When amorphous Si₀.₉₄La₀.₀₆O₀.₄₃₈N₁.₀₂₁ is calculated with r2SCAN+U with HSE06's shift (remark: a learned potential made the glass), the calculated Tauc-plot optical bandgap is 4.536 eV and the index of refraction (n) for 633 nm light is 1.900.